Calculations on the reaction Si2Cl6 → Si2Cl3* + Cl* + Cl* + Cl* (in which further bonds part too) on W(110) (clean surface) (cell footprint 1.13 nm²) with rev-vdW-DF2//r2SCAN+rVV10 (remark: not checked against measurements; other bonds change too) yield a reaction energy to the adsorbed products relative to the separated reactants (annealed surface) of -5.58 eV.

Calculations on a free-standing 1.07 nm diameter [100] nanowire of Au in Fm-3m (21 atoms per repeat, 300 K, current along the wire) with DFT-r2SCAN (remark: not checked against measurements) yield a ballistic conductance at -0.2 eV relative to the Fermi level of 9.99 G₀, a ballistic conductance at -0.1 eV relative to the Fermi level of 10.1 G₀, a ballistic conductance at +0.1 eV relative to the Fermi level of 11.7 G₀ and a ballistic conductance at +0.2 eV relative to the Fermi level of 11.7 G₀.

With DFT-r2SCAN, we obtain for the chlorine–hydrogen complex (Cl_O–H_i) in α-Al2O3 in R-3c, rhombohedral (defect charge of 0) (remark: such values missed their lab check) an O 1s core-electron binding energy shift ΔCEBE referenced to defect-free bulk (initial-state model, mean of 2 atoms at a distance of 3.5 Å from the defect centre) of -0.29 eV, an initial-state ΔBE(O 1s) vs. defect-free crystal (single atom at r = 3.7 Å from defect center) of 0.27 eV, an initial-state ΔBE(O 1s) vs. defect-free crystal (single atom at r = 4.6 Å from defect center) of 0.22 eV and an initial-state ΔBE(O 1s) vs. defect-free crystal (single atom at r = 5.4 Å from defect center) of 0.32 eV.

With RPBE ΔSCF on r2SCAN+rVV10 geometries, we obtain for a surface Ir atom (bonded to 9 Ir, and to Si of the adsorbate; 0.1 Å above the adsorbate-free surface's top heavy atom) beside reacted SiCl4 (split into Cl3Si (on Ir) and Cl (on Ir)) on bare Ir(111) (coverage 0.98 per nm²) (remark: its lab check passed, but had no case like this; other products may be lower) an Ir 4f7/2 core-level binding energy (CLBE, Fermi-level reference, aligned to one measured peak) of 60.57 eV and a XPS chemical shift of Ir 4f7/2 from the substrate component of -0.24 eV.

With r2SCAN on HSE06 geometries, we obtain for C on Si's site next to Ge on Si's site in alpha-quartz SiO2 in P3221 (charge -1, spin 1/2, about C1 symmetry, nucleus: Si with 4 O at 1.58 to 1.63 Å, 3.25 Å from the atom with the most spin) (remark: this charge is never the stable one; the isotropic part lacks core polarization) an isotropic ²⁹Si hyperfine parameter A_iso of -29.4 MHz and a ²⁹Si dipolar hyperfine coupling T (A∥ = a_iso + 2T) of -1.39 MHz.

With scalar-relativistic r2SCAN, we obtain for an isolated neutral Br–Re atom pair (lowest-energy spin-unrestricted solution found) an expectation value of S² at a separation of 1.4 Å of 0.00, an expectation value of S² at a separation of 1.5 Å of 2.01, an expectation value of S² at a separation of 1.6 Å of 6.03, an expectation value of S² at a separation of 1.8 Å of 6.04, an expectation value of S² at a separation of 2 Å of 6.03 and an expectation value of S² at a separation of 2.2 Å of 6.03.

With rev-vdW-DF2//r2SCAN+rVV10, we obtain for the reaction N-H* + Mo(NtBu)2(NMe2)2 → N-Mo(NtBu)2(NMe2)* + HNMe2 (Mo(NtBu)2(NMe2)2 = bis(tert-butylimido)bis(dimethylamido)molybdenum) at a full inhibitor layer of acetylacetone (enol) (bound by Hacac + NH2* → C5H7O2* + NH3; 3.4 per nm²), less one molecule per cell, on amorphous Si3N4 with 4.3 NH2 and 4.3 NH per nm² (1.16 nm² cell) (remark: not checked against measurements; its edge-sharing tetrahedra may be unusually reactive; one patch of a glass that a learned potential made; the slab has a lower form) a reaction energy from the separated reactants to the adsorbed products of 2.17 eV and a reaction energy from the separated reactants to the separated products of 1.63 eV.

With r2SCAN+rVV10, we obtain for a free-standing (211) film of 5 cation layers cut from antipolar orthorhombic (Pbca) ZrO2 (indexed on a 10.1 × 5.3 × 5.1 Å cell, with 4 H2O taken up on each face per 91 Å² cell) (remark: not checked against measurements; sensitive to the arrangement of H) an abs. face-to-face vacuum-level offset of 0.00 eV and an ionization potential change ΔI compared with the bare slab (bulk valence band top to vacuum level, both faces averaged) of -1.00 eV.

With r2SCAN-D4/SMD//B3LYP-D4, we obtain for the aqueous cleavage of the Si-N bond of Si(NH2)2-NH in the ring Si(NH2)2NH(SiH2NH) (a cluster model of silicon nitride) by HF with H3O⁺ (3 more waters included explicitly, 1 mol dm⁻³ etchant with its components already associated, proceeds associatively) (remark: this method missed its lab check; in ωB97M-V/SMD it lies below a neighboring minimum, so is no barrier from that side) a TS2 free energy referenced to the free reactants (H-transfer step, T = 25 °C) of -74.7 kJ mol⁻¹.

Calculations on Me-amd adsorbed on Al/Ni-terminated NiAl(110) precovered with 4.3 CN per nm² (0.94 nm² cell, Me-amd: N,N'-dimethylacetamidinate) with r2SCAN+rVV10//rev-vdW-DF2 (remark: the same calculation in rev-vdW-DF2 missed its lab check on clean surfaces; the layer rearranges into a higher form than its reference, and a lower one may exist; the search may have missed a lower arrangement of the layer) yield a formation energy taking CH4(g), NH3(g) and H2(g) as reference states of 3.56 eV and a ΔE_ads relative to the clean surface (positive = weaker adsorption) of -0.15 eV.

With DFT-r2SCAN, we obtain for vacancy-mediated cobalt diffusion in orthorhombic NiSi in Pnma, orthorhombic (Ni sublattice, paired with V_Ni, lattice parameters b < a < c) a net atomic charge of Co from Bader analysis, lowest-energy state of -0.83 e, a Co magnetic moment in the lowest-energy configuration of 0.0 Bohr magnetons, a ground-state relaxation volume of -5.4 Å^3, a shortest Co–Si interatomic distance in the most stable configuration of 2.24 Å and a shortest Co–Ni interatomic distance in the most stable configuration of 2.63 Å.

Calculations on dissociation of adsorbed SiF2CH3 into SiFCH3* and F* on Si-terminated TaSi2(10-12) with harmonic transition-state theory on RPBE//rev-vdW-DF2 (remark: the saddle has no imaginary mode on a rigid slab; a lower minimum than the products' lies just after the saddle) yield a log10 k_b (s⁻¹ per site, unit coverages) at 300 °C of 12.6.